Q: What does DFT (LDA) give for As1 Ga4 P3 in Amm2, orthorhombic?
A: The calculated electronic band gap is 1.18 eV.
Experiment gives GaP0.75As0.25 (alloy, F-43m) a band gap of 2.12 eV (300 K, indirect, single-crystal epitaxial film, optical measurement).

Q: What does DFT-r2SCAN give for Hf1 Nb2 O9 Pb3 in Cmmm, orthorhombic ((001) biaxial strain, ε = -1%)?
A: The a is 5.721 angstrom, the unit cell dimension b is 17.11 angstrom, the c-axis lattice parameter is 4.106 angstrom, the mass per unit volume is 9.337 g/cc, the mean nearest-neighbor separation is 2.181 angstrom and the shortest Nb nearest-neighbour distance is 1.990 angstrom.

Task: estimate the DFT-r2SCAN result for Co2 Ni2 Pt3 Ru1 in P4mm, tetragonal (remark: doubtful: it includes the strain energy of another functional's geometry).
Answer: ΔEf -0.03 eV/atom

Task: estimate the DFT-r2SCAN result for Ag3 Bi2 Sc1 Se6 in P3̄m1, trigonal.
Answer: ΔEf -0.62 eV/atom

Task: estimate the DFT-r2SCAN result for Au3 Pd3 Sn2 in Pmm2, orthorhombic ((001) biaxial strain, ε = -1.6%).
Answer: V/N 17.3 Å³/atom

Q: What does DFT-PBE give for La3Y3TaNbO14 in P1?
A: The directionally averaged hole effective mass (harmonic mean) is 1.888 m0.

Q: What does DFT-PBEsol give for tetragonal perovskite lead titanate ((110) in-plane biaxial strain of +1.6%, no out-of-plane cell relaxation)?
A: The directionally averaged hole effective mass (harmonic mean) is 0.516 m0, the strain energy Es is 4.270 meV per atom and the ⟨σ∥⟩ (tension positive) is 3.330 GPa.

Q: What does DFT-r2SCAN give for Ni1 Sc1 in Pm3̄m, cubic ((001) biaxial strain, ε = -3%) (remark: doubtful)?
A: The strain energy Es is 19.16 meV per atom.

Task: estimate the DFT-PBE result for TiMoN2O2 in C2/m (-1% biaxial strain in the (010) plane).
Answer: CBM effective mass 0.99 m0

Q: What does DFT-PBE give for Cd5 S4 Se1 in R3m, rhombohedral?
A: The CBM effective mass is 0.10 m0.

Task: estimate the PBE+D3(BJ) result for Mo1 S4 V1 in P6̄m2, hexagonal.
Answer: density of states within about 0.2 eV of the Fermi energy 0.302 states/eV per atom, spin polarization around the Fermi energy -37.85 % and largest atomic spin magnetic moment 0.679 μ_B

Task: estimate the r²SCAN+D3(BJ) result for tetragonal bismuth oxyiodide in P4/nmm, tetragonal ((001) in-plane biaxial strain of +1.6%, no out-of-plane cell relaxation).
Answer: calculated direct gap Eg,dir 2.014 eV
In the lab, unstrained BiOI (P4/nmm) shows a smallest direct gap of 1.94 eV (298 K, optical absorption).

Task: estimate the DFT-PBEsol result for 2H-aluminum nitride (uniaxially strained by +1% along [112̄0]).
Answer: directionally averaged hole effective mass (harmonic mean) 0.653 m0, strain energy Es 0.984 meV per atom and stress along the uniaxial loading direction (positive for tension) 3.088 GPa

Task: estimate the PET-MAD-S 1.6 (machine-learned potential) result for In3 Na2 Pb1 Sn2 in Pmmm, orthorhombic.
Answer: ΔEf -0.14 eV/atom

Q: What does DFT-r2SCAN give for Rb2MoCl6 in Fm-3m?
A: The V/N is 27.8 Å³/atom.

Task: estimate the PET-OMat-S (machine-learned potential) result for an atomically thin sheet of Cr1 P1 Se4 (ε_biax = +6% in plane).
Answer: strain energy Es 40.94 meV per atom and average in-plane stress (tensile positive) 2.532 N/m